wurtzite-phase AlN in which 25% of the cations are replaced by magnesium and 25% by zirconium, with the substituents filling entire cation columns along the polar axis (Al24Mg12Zr12N48 supercell, cell relaxed to zero stress, no domain walls) was studied in DFT (PBEsol) (remark: not checked against measurements), where its piezoelectric constant e33 equals 2.99 C/m², its piezoelectric constant e31 equals -0.85 C/m², its piezoelectric constant e15 equals -0.23 C/m² and its piezoelectric constant e31,f of a clamped film equals -2.77 C/m². polar orthorhombic (Pca21) ZrO2 with Zn on 6.25% of the cation sites and compensating vacancies on 3.12% of the O sites (stress-free, one quasi-random Zr30Zn2O62 cell, single domain, axis 1 the long one and 3 along the polarization as counted from fluorite) was studied in DFT (PBEsol) (remark: not checked against measurements), where its piezoelectric constant e33 equals -1.02 C/m², its piezoelectric constant e31 equals -0.82 C/m², its piezoelectric constant e32 equals -1.39 C/m², its piezoelectric constant e15 equals -0.03 C/m² and its piezoelectric constant e24 equals 0.85 C/m². polar o-ZrO2 with 3.12% of the cations replaced by Ca and 1.56% of the O sites left vacant as compensation (biaxially strained (-2%) (111) film, one Zr31CaO63 special quasi-random supercell, monodomain state, direction 1 the long axis and direction 3 the polar axis, with P measured from fluorite) was studied in r2SCAN+rVV10 (remark: not checked against measurements), where its piezoelectric constant e33 equals -2.13 C/m², its piezoelectric constant e31 equals -1.00 C/m², its piezoelectric constant e32 equals -2.11 C/m², its piezoelectric constant e15 equals -0.12 C/m² and its piezoelectric constant e24 equals 0.70 C/m². Within r2SCAN meta-GGA, wurtzite-type AlN with zinc substituted on 8.33% and silicon on 8.33% of the cation sites ((0001) growth plane, +3% biaxial strain, one quasi-random Al40Zn4Si4N48 simulation cell, free of domain walls) (remark: not checked against measurements) is found to have a piezoelectric constant e33 of 1.96 C/m², a piezoelectric constant e31 of -0.36 C/m², a piezoelectric constant e15 of -0.10 C/m² and a piezoelectric constant e31,f of a clamped film of -1.03 C/m². Within DFT (PBEsol), Ti-substituted Pca2₁ Hf0.5Zr0.5O2, 6.25% of cation sites (biaxially strained (+1%) (001) film, one Hf15Zr15Ti2O64 special quasi-random supercell, monodomain state, direction 1 the long axis and direction 3 the polar axis, with P measured from fluorite) (remark: not checked against measurements) is found to have a piezoelectric constant e33 of -2.11 C/m², a piezoelectric constant e31 of -3.16 C/m², a piezoelectric constant e32 of -2.23 C/m², a piezoelectric constant e15 of -0.62 C/m² and a piezoelectric constant e24 of 0.57 C/m². Within r2SCAN meta-GGA, wurtzite Al0.67Sc0.33N carrying Mg on the cation sublattice at 2.08% site occupancy and O on the anion sublattice at 2.08% site occupancy (σ = 0, monodomain, single SQS configuration, Al31Sc16MgN47O) (remark: not checked against measurements) is found to have a piezoelectric constant e33 of 2.52 C/m², a piezoelectric constant e31 of -0.74 C/m², a piezoelectric constant e15 of -0.23 C/m² and a piezoelectric constant e31,f of a clamped film of -2.37 C/m². wurtzite-type GaN with magnesium substituted on 8.33% and germanium on 8.33% of the cation sites (σ = 0, monodomain, single SQS configuration, Ga40Mg4Ge4N48) was studied in DFT-LDA (remark: not checked against measurements), where its piezoelectric constant e33 equals 0.86 C/m², its piezoelectric constant e31 equals -0.47 C/m², its piezoelectric constant e15 equals -0.33 C/m² and its piezoelectric constant e31,f of a clamped film equals -0.70 C/m². wurtzite-type AlN with zinc substituted on 16.7% and tantalum on 8.33% of the cation sites (σ = 0, monodomain, single SQS configuration, Al36Zn8Ta4N48) was studied in HSE06 hybrid DFT (remark: not checked against measurements), where its piezoelectric constant e33 equals 1.55 C/m², its piezoelectric constant e31 equals -0.49 C/m², its piezoelectric constant e15 equals -0.26 C/m² and its piezoelectric constant e31,f of a clamped film equals -1.04 C/m². polar o-Hf0.5Zr0.5O2 with 12.5% of the cations replaced by B and 3.12% of the O sites left vacant as compensation (unstressed, one Hf14Zr14B4O62 special quasi-random structure, single-domain, long axis labelled 1, positive 3 along the polarization relative to the fluorite parent phase) was studied in r2SCAN+rVV10 (remark: not checked against measurements), where its piezoelectric constant e33 equals -0.96 C/m², its piezoelectric constant e31 equals -1.13 C/m², its piezoelectric constant e32 equals -0.73 C/m², its piezoelectric constant e15 equals -0.18 C/m² and its piezoelectric constant e24 equals 0.33 C/m². polar orthorhombic (Pca21) ZrO2 with Sb on 6.25% of the cation sites and compensating vacancies on 1.56% of the O sites (stress-free, one quasi-random Zr30Sb2O63 cell, single domain, axis 1 the long one and 3 along the polarization as counted from fluorite) was studied in DFT (PBEsol) (remark: not checked against measurements), where its piezoelectric constant e33 equals -1.33 C/m², its piezoelectric constant e31 equals -1.49 C/m², its piezoelectric constant e32 equals -1.65 C/m², its piezoelectric constant e15 equals -0.28 C/m² and its piezoelectric constant e24 equals 0.73 C/m². polar orthorhombic (Pca21) HfO2 with Ce on 12.5% of the cation sites ((001) film at 0% biaxial strain, one quasi-random Hf28Ce4O64 cell, single domain, axis 1 the long one and 3 along the polarization as counted from fluorite) was studied in r2SCAN meta-GGA (remark: not checked against measurements), where its piezoelectric constant e33 equals -1.41 C/m², its piezoelectric constant e31 equals -1.78 C/m², its piezoelectric constant e32 equals -1.39 C/m², its piezoelectric constant e15 equals -0.24 C/m² and its piezoelectric constant e24 equals 0.62 C/m². polar o-ZrO2 with 6.25% of the cations replaced by La and 1.56% of the O sites left vacant as compensation (biaxially strained (-3%) (001) film, one Zr30La2O63 special quasi-random supercell, monodomain state, direction 1 the long axis and direction 3 the polar axis, with P measured from fluorite) was studied in r2SCAN+rVV10 (remark: not checked against measurements; functionals disagree widely), where its piezoelectric constant e33 equals -0.53 C/m². wurtzite AlN with 8.33% B on the cation sublattice ((0001) growth plane, -3% biaxial strain, one quasi-random Al44B4N48 simulation cell, free of domain walls) was studied in r2SCAN+rVV10 (remark: not checked against measurements), where its piezoelectric constant e33 equals 0.70 C/m², its piezoelectric constant e31 equals -0.73 C/m², its piezoelectric constant e15 equals -0.50 C/m² and its piezoelectric constant e31,f of a clamped film equals -0.91 C/m². polar o-HfO2 with 6.25% of the cations replaced by Sc and 1.56% of the O sites left vacant as compensation (biaxially strained (-1%) (001) film, one Hf30Sc2O63 special quasi-random supercell, monodomain state, direction 1 the long axis and direction 3 the polar axis, with P measured from fluorite) was studied in r2SCAN+rVV10 (remark: not checked against measurements), where its piezoelectric constant e33 equals -0.97 C/m², its piezoelectric constant e31 equals -0.99 C/m², its piezoelectric constant e32 equals -1.33 C/m², its piezoelectric constant e15 equals -0.10 C/m² and its piezoelectric constant e24 equals 0.68 C/m². Within DFT-LDA, polar orthorhombic (Pca21) HfO2 with Ba on 3.12% of the cation sites and compensating vacancies on 1.56% of the O sites ((111) film at 0% biaxial strain, one quasi-random Hf31BaO63 cell, single domain, axis 1 the long one and 3 along the polarization as counted from fluorite) (remark: not checked against measurements) is found to have a piezoelectric constant e33 of -1.55 C/m², a piezoelectric constant e31 of -1.27 C/m², a piezoelectric constant e32 of -1.54 C/m², a piezoelectric constant e15 of -0.17 C/m² and a piezoelectric constant e24 of 0.62 C/m². polar orthorhombic (Pca21) ZrO2 with Al on 3.12% of the cation sites and Ta on 3.12% of the cation sites (stress-free, one quasi-random Zr30AlTaO64 cell, single domain, axis 1 the long one and 3 along the polarization as counted from fluorite) was studied in DFT (PBEsol) (remark: not checked against measurements), where its piezoelectric constant e33 equals -1.66 C/m², its piezoelectric constant e31 equals -1.95 C/m², its piezoelectric constant e32 equals -1.92 C/m², its piezoelectric constant e15 equals -0.32 C/m² and its piezoelectric constant e24 equals 0.84 C/m².